Compound; Space group; System; Method; Result
wurtz-stannite CdAg2SiS4; -; Ta atom occupying a Cd lattice site (Ta_Cd), 1 in 4; r2SCAN meta-GGA; "net spin moment of the cell 0.926 μB; largest spin moment on one atom 0.270 μB"
Cu2Ag3; R-3m; -; r2SCAN meta-GGA; formation energy 0.10 eV/atom
Ni3CuAl4; Pmmm; -; optB88-vdW; density of states within about 0.4 eV of the Fermi level 0.329 states/eV per atom
PdSr3; Cmcm; neutral O at an interstitial site (O_i), 24-atom cell, Pd-rich; SevenNet-0 (machine-learned potential); formation energy -4.51 eV